Simulation summary

DFT (LDA) predicts that a (001)-oriented TiO2/SnO2 superlattice in the rutile structure (alternating 2 and 1 cation planes, zero stress) (remark: not checked against measurements; the rutile cell can't hold a distortion that may lower it) has an energy above the phase-separated mixture of 0.667 rutile TiO2 and 0.333 rutile SnO2 of 99.7 meV per formula unit.